r2SCAN-D4//ωB97X-D3(BJ) run on the gas-phase ion-pair formation e⁻ + LuCl2 → LuCl⁺ + Cl⁻ + e⁻ (remark: not checked against measurements) finished: thermochemical threshold energy at 0 K = 8.11 eV
LAK on r2SCAN geometries run on amorphous oxide of In and Ga in the atomic ratio 1:2, O atom (bonded to 3 In and 1 Ga; 3.87 Å from the defect) at an O vacancy holding one H (charge +1; as H on metal; the missing O was bonded to 1 In and 3 Ga; nearest metals Ga at 2.1 Å, Ga at 2.1 Å, In at 2.2 Å, Ga at 2.4 Å and Ga at 3.2 Å) (remark: such values missed their lab check; a learned potential made the glass) finished: quadrupole coupling C_Q of ¹⁷O = 1.77 MHz
HSE06 (partly with r2SCAN force constants) + T-matrix run on 3C-silicon carbide, Al at the C position, charge +1, 2 unpaired electrons (remark: not checked against measurements; the defect's scattering is probably a little low; a weak resonance can come from the cell's size; leaves out scattering by the defect's spin or reorientation; rough, as its electronic state depends on the k-points) finished: resonant phonon-scattering frequency = 4.8 THz
r2SCAN run on silicon (Fd-3m), ordered alloy with tin at a site fraction x = 1/16 on the silicon sublattice, neutral Si15Sn cell of symmetry F-43m, in shear on (111) along [11-2], other stresses relaxed finished: true shear stress (at 40.2% shear strain) = 8.14 GPa, true shear stress (at 42% shear strain) = 7.86 GPa